Simulation summary

## AuFeO₆Sr₂ (space group R3̄, no. 148), (112̄0) slab, 8.4 Å slab
HSE06 hybrid DFT results
remark: not the ground state
DOS within ~0.2 eV of EF: 0.120 states/eV per atom
spin polarization near EF: 98.66 %
maximum local spin moment: 3.245 μ_B